Calculated properties

When the (101) surface of RuCuAl4 (P4/mmm) (13.4 Å film) is calculated with DFT-PBE (remark: doubtful), the density of states within about 0.2 eV of the Fermi energy is 0.466 states/eV per atom.
When a (111)-oriented surface of A15 W (5.5 Å thick film) is calculated with DFT-PBEsol, the density of states within about 0.2 eV of the Fermi energy is 1.063 states/eV per atom.
We ran r2SCAN+SOC on a (11-20)-oriented surface of AuScGe (P6<sub>3</sub>mc) (6.5 Å thick film) and found that its density of states within about 0.2 eV of the Fermi energy is 0.631 states/eV per atom.
We ran DFT (LDA) on a (11-20)-oriented surface of RuMo (P-6m2) (12.3 Å thick film) and found that its density of states within about 0.2 eV of the Fermi energy is 0.908 states/eV per atom.
When a (001)-oriented surface of rock-salt CrTe (17.2 Å thick film) is calculated with DFT-PBE, the density of states within about 0.2 eV of the Fermi energy is 0.451 states/eV per atom, the spin polarisation in the vicinity of the Fermi level is 97.16 % and the maximum atom-resolved spin moment is 3.801 Bohr magnetons.
When a (001)-oriented surface of rock-salt InAs (8.6 Å thick film) is calculated with PBE+D3(BJ), the density of states within about 0.2 eV of the Fermi energy is 0.638 states/eV per atom.
We ran DFT-PBE on a (11-20)-oriented surface of ordered Hf<sub>0.5</sub>Zr<sub>0.5</sub> (P-6m2) (7.9 Å thick film) (remark: doubtful) and found that its density of states within about 0.2 eV of the Fermi energy is 0.895 states/eV per atom.
When a (110)-oriented surface of Heusler SnTiRu<sub>2</sub> (Fm-3m) (6.6 Å thick film) is calculated with DFT-PBEsol (remark: doubtful), the density of states within about 0.2 eV of the Fermi energy is 0.793 states/eV per atom.